YZnSn (P63/mmc) | r²SCAN+rVV10 | mass per unit volume 6.62 g/cm³ | signed distance to the hull of all other phases (positive above) -60 meV/atom | E_coh 3.87 eV/atom | density of states at the Fermi energy 0.16 per eV per atom
orthorhombic CaMoO3 | PBEsol | mass per unit volume 5.28 g/cm³ | signed distance to the hull of all other phases (positive above) 48 meV/atom | density of states at the Fermi energy 0.50 per eV per atom; vs experimental value: density 5.171 g/cm³ (perovskite type, X-ray cell volume)
Ta4Ni3 (P6/mmm, #191) | r²SCAN+rVV10 | mass per unit volume 14.80 g/cm³ | signed distance to the hull of all other phases (positive above) 60 meV/atom | E_coh 7.09 eV/atom | density of states at the Fermi energy 0.72 per eV per atom
Y3BiS6 (P21/m) | r²SCAN+rVV10 | mass per unit volume 5.01 g/cm³ | signed distance to the hull of all other phases (positive above) 12 meV/atom | E_coh 5.33 eV/atom